First-principles data

| formula | space group | functional | remark | magnetic moment per atom [μB/atom] |
|---|---|---|---|---|
| strontium yttrium titanium oxide SrY2TiO6 | P2_1, monoclinic | r2SCANh | - | 0.00 |
| barium calcium selenide BaCaSe2 | R-3m, rhombohedral | r2SCAN+rVV10 | - | 0.00 |
| Ba3PtPo2 | P-3m1, trigonal | r2SCAN+rVV10 | - | 0.00 |
| Fe5Rh7 intermetallic | P4/mmm, tetragonal | DFT (r2SCAN) | - | 2.04 |
| cobalt manganese molybdenum oxide Co2MnMoO6 | R3, rhombohedral | r2SCAN+U | the magnetic order is undecided | 0.00 |
| Rb3Y2Ta3O12 | Cm | DFT (r2SCAN) | - | 0.00 |
| LuBi3O4Se2 | Amm2, orthorhombic | HSE06+D3 | - | 0.00 |
| GaTeBr | Pnnm, orthorhombic | r2SCAN+D4 | - | 0.00 |
| nickel manganese oxide NiMnO2 | Fd-3m, cubic | DFT (r2SCAN) | - | 0.00 |
| barium titanium selenide | Cmc2_1, orthorhombic | r2SCAN+rVV10 | - | 0.00 |
| NbCoGe | P4/nmm | DFT (r2SCAN) | - | 0.00 |
| Ba2CuO2Cl | R-3m, rhombohedral | DFT (r2SCAN) | - | 0.00 |
| ScOsIr2 | P4/mmm | DFT (r2SCAN) | - | 0.00 |
| FeCl2F | Fddd, orthorhombic | r2SCAN+U | - | 0.00 |
| Sc(OH)2Br | P4_22_12, tetragonal | r2SCAN+rVV10 | - | 0.00 |
| protactinium ruthenium osmium boride Pa2Ru3Os2B4 | Fmmm, orthorhombic | DFT (r2SCAN) | the magnetic order is undecided | 0.00 |